Calculated properties

HSE06 gives a C(O) center in alpha-Al2O3 (charge -1, spin 1/2, about C2 symmetry, nucleus: Al with 1 C at 1.88 Å and 5 O at 1.88 to 2.06 Å, 1.88 Å from the atom with the most spin, mean of 2 alike) (remark: the isotropic part lacks core polarization) a principal ²⁷Al hyperfine coupling of smallest magnitude of -4.78 MHz, an intermediate-magnitude principal value of the ²⁷Al hyperfine tensor of -15.4 MHz and a ²⁷Al principal hyperfine constant Aii (largest in magnitude) of -16.0 MHz. HSE06 gives a C(N) center in wurtzite AlN (charge +2, spin 1/2, about Cs symmetry, nucleus: Al with 3 N at 1.84 to 1.89 Å and 1 C at 2.30 Å, 2.3 Å from the atom with the most spin, mean of 2 alike) (remark: this charge is never the stable one; the ground state is unsure; the isotropic part lacks core polarization) a principal ²⁷Al hyperfine coupling of smallest magnitude of 16.6 MHz, an intermediate-magnitude principal value of the ²⁷Al hyperfine tensor of 17.1 MHz and a ²⁷Al principal hyperfine constant Aii (largest in magnitude) of 41.8 MHz.